Simulation summary

a Si dangling bond (backed by three Si) with added SH near the interface of Al2O3 on Si(001), 0.9 Å into the Si from interface 1, the upper (001) face of Si against Al2O3 by r²SCAN (remark: one site in one model; the passivant also bonds to other atoms; this method missed its lab check) -> length of the S-H bond, charge 0 1.348 Å, harmonic S-H stretch wavenumber, charge state 0 2563 cm⁻¹, anharmonic S–H stretching frequency, charge state 0 2436 cm⁻¹, harmonic ω(S-D) at charge state 0 1840 cm⁻¹, S-D stretch frequency including anharmonicity, defect charge 0 1775 cm⁻¹
Ga dangling bond (backed by three N) with added SH near the interface of Al2O3 on Al0.25Ga0.75N(0001), interface 1 (Al$_2$O$_3$ on Ga-polar Al$_{0.25}$Ga$_{0.75}$N(0001)), 0.8 Å into the Al$_{0.25}$Ga$_{0.75}$N by r²SCAN (remark: one site in one model; its depth differs with its charge; this method missed its lab check) -> length of the S-H bond, charge 0 1.337 Å, harmonic S-H stretch wavenumber, charge state 0 2684 cm⁻¹, anharmonic S–H stretching frequency, charge state 0 2574 cm⁻¹, harmonic ω(S-D) at charge state 0 1927 cm⁻¹, S-D stretch frequency including anharmonicity, defect charge 0 1871 cm⁻¹